Calculated properties

r²SCAN predicts that the neutral barium vacancy (V$_{\mathrm{Ba}}$) in In$_3$RhMgBa (space group Pmma) (Ba-rich regime) has a defect formation energy of 2.94 eV.

r²SCAN gives the neutral ruthenium vacancy (V$_{\mathrm{Ru}}$) in modified-fluorite RuO$_2$ (Ru-rich regime) a defect formation energy of 4.30 eV.

r²SCAN predicts that the neutral gallium vacancy (V$_{\mathrm{Ga}}$) in Ga$_2$Ba$_4$O$_7$ (space group P2$_1$/c) (4e site (0.07, 0.07, 0.2), under Ga-rich conditions) has a defect formation energy of 6.86 eV.

r²SCAN predicts that the neutral tantalum vacancy (V$_{\mathrm{Ta}}$) in weberite-type TaY$_3$O$_7$ (space group C222$_1$) (Ta-rich regime) has a defect formation energy of 15.56 eV.

r²SCAN gives a neutral Pd vacancy in Fe2Pd7 (space group Fmmm) (site 4a at 0 0 0, Pd-rich) a defect formation energy of 1.19 eV.

r²SCAN gives the neutral rhodium vacancy (V$_{\mathrm{Rh}}$) in delafossite RhAgO$_2$ (Rh-rich regime) a defect formation energy of 2.40 eV.

r²SCAN predicts that the neutral rhodium vacancy (V$_{\mathrm{Rh}}$) in Rh$_3$La (space group R$\bar{3}$m) (Wyckoff 6c, x = 0, y = 0, z = 0.33, rhodium-rich) has a defect formation energy of 0.95 eV.

r²SCAN gives the neutral iron vacancy (V$_{\mathrm{Fe}}$) in FeLa$_4$Sb$_2$S$_{10}$ (space group Pbcm) (Fe-rich regime) a defect formation energy of 0.54 eV.

r²SCAN+rVV10 gives the neutral sulfur vacancy (V$_{\mathrm{S}}$) in Hg$_2$MgSe$_2$S (space group Cmc2$_1$) (S-rich regime) a defect formation energy of 2.32 eV.

r²SCAN predicts that the neutral aluminum vacancy (V$_{\mathrm{Al}}$) in AlIn$_2$N$_3$ (space group Cmc2$_1$) (Al-rich regime) has a defect formation energy of 8.92 eV.

r²SCAN predicts that the neutral vanadium vacancy (Vac$_{\mathrm{V}}$) in L21 GaVFe$_2$ (V-rich regime) (remark: ends as Fe on V's site beside a vacancy of Fe) has a defect formation energy of 1.74 eV.

r²SCAN predicts that the neutral sulfur vacancy (V$_{\mathrm{S}}$) in Sc$_2$SbS (space group Pnma) (S-rich regime) has a defect formation energy of 4.88 eV.